DFT results

* Mg<sub>3</sub>Al<sub>3</sub>N<sub>5</sub> in Pc, monoclinic: HSE06 volume 11.1 A^3/atom
* Sr<sub>2</sub>MgIn<sub>2</sub>N<sub>4</sub> in Cm, monoclinic: r2SCAN volume 16.3 A^3/atom
* Ga<sub>2</sub>N in I-42d, tetragonal: r2SCAN volume 13.7 A^3/atom
* TaRh<sub>3</sub>Ge<sub>3</sub> in P6<sub>3</sub>/mmc, hexagonal: r2SCAN volume 16.3 A^3/atom